DFT results

[DFT-r2SCAN] La3Co2Ga3 (C2/m): calculated band gap = 0.0 eV